DFT results

Q: What does r²SCAN give for Y2Pt2Ga3 [C2/m, no. 12]?
A: The unscreened plasma energy of free electrons is 4.00 eV, the least unscreened plasma energy over polarisations is 2.99 eV, the lowest plasmon is 14.00 eV, the plasmonic quality −ε1/ε2 at 633 nm is 0.25, the sunlight absorbed by an opaque piece is 41 % and the daylight through a 10 nm film is 29 %.